compound, symmetry, system, theory, result
SnGeSi, Imm2, -1.6% biaxial strain in the (100) plane, GFN1-xTB (tight binding), E_strain 4.488 meV per atom; ⟨σ∥⟩ (tension positive) -1.596 GPa
Li2TaNbO6 (lithium tantalum niobium oxide), #146, ε_biax = +1.5% in the (10-10) plane, PBEsol, mean atomic volume 11 Å³/atom
Mg2CdHgTe4 (magnesium cadmium mercury telluride), #8, -, PBEsol, ΔHf -0.5 eV atom⁻¹
Cl3Cs4P3, #8, -, PBEsol, unit-cell parameter a 9.911 Å; cell length b 8.634 Å; c lattice constant 9.389 Å; density 3.148 g/cm³; mean nearest-neighbour distance 2.963 Å; β (conventional cell) 106.3 °